First-principles data

NbRh/CdZnTe2(001) Schottky contact by r2SCAN with HSE06 band edges (remark: this method failed its lab check) => barrier height ΦBn 0.86 eV, barrier height ΦBp 0.61 eV
PdTe2/1L PdS2 junction by r2SCAN+rVV10 with HSE06 band edges (remark: this method failed a lab check: a barrier's change between two contacts, against spectra) => barrier height ΦBn 0.707 eV, barrier height ΦBp 1.53 eV
Mo3Ga/Ge(001) Schottky contact by r2SCAN with HSE06 band edges (remark: this method failed its lab check) => barrier height ΦBn 0.56 eV, barrier height ΦBp 0.10 eV
Sb(0001) on B-type pentoxide-structured Nb2O5(100) by r2SCAN+rVV10 with HSE06 band edges => barrier height ΦBn 0.37 eV
ZrZn2/GaN(000-1) Schottky contact by r2SCAN with HSE06 band edges (remark: this method failed its lab check) => barrier height ΦBn 0.57 eV, barrier height ΦBp 2.58 eV
Hf5Si3/ZnO(0001) Schottky contact by r2SCAN with HSE06 band edges (remark: this method failed its lab check) => barrier height ΦBn -0.83 eV, barrier height ΦBp 3.33 eV
film of FePt(100) [P4/mmm] on InGa3N4(010) [Cm] [wurtzite (11-20)] by r2SCAN+rVV10 with HSE06 band edges (remark: this method failed a lab check: a barrier's change between two metals on one substrate) => barrier height ΦBn 0.60 eV, barrier height ΦBp 1.59 eV
film of PtSn(10-10) [P63/mmc] on CaO(100) [Fm-3m] by r2SCAN+rVV10 with HSE06 band edges (remark: this method failed a lab check: a barrier's change between two metals on one substrate) => barrier height ΦBn 2.23 eV, barrier height ΦBp 3.08 eV
Co(0001) on KCl(001) (rock salt structure) by r2SCAN+rVV10 with HSE06 band edges => barrier height ΦBn 2.82 eV
S substituting for Si at the Al(001)/Si(001) interface, 1.69×10¹⁴ cm⁻² by DFT-HSE06 (remark: a lone dopant may differ; an idealized interface; the same calculation in r2SCAN failed its lab check) => n-type Schottky barrier height 0.39 eV, p-type SBH 0.76 eV
a-Sr0.8Ca0.2O/4H-SiC gate stack by r2SCAN with hybrid band edges (remark: a learned potential made the glass; this method failed a lab check: barrier for electrons) => conduction-band offset ΔEc (Sr0.8Ca0.2O relative to 4H-SiC) -0.493 eV
P21/m ZrTe3(001) on Pbam PbZrO3(001) by r2SCAN+rVV10 with HSE06 band edges (remark: this method failed a lab check: a barrier's change between two metals on one substrate) => barrier height ΦBn 2.72 eV, barrier height ΦBp 0.81 eV
Au(001) on C(001) (diamond type) by r2SCAN+rVV10 with HSE06 band edges => barrier height ΦBn 4.24 eV
ZrSi/N-terminated diamond(001) Schottky contact by r2SCAN with HSE06 band edges (remark: this method failed its lab check) => barrier height ΦBn 3.78 eV, barrier height ΦBp 1.51 eV
TiAl(101) on Sr-terminated orthorhombic perovskite-structured SrHfO3(010) by r2SCAN+rVV10 with HSE06 band edges => barrier height ΦBn 1.17 eV
Gd3Si5 on Si(110), with segregated Ca by r2SCAN with HSE06 band edges (remark: this method failed its lab check; 4f levels left out) => barrier height ΦBn 0.41 eV, barrier height ΦBp 0.71 eV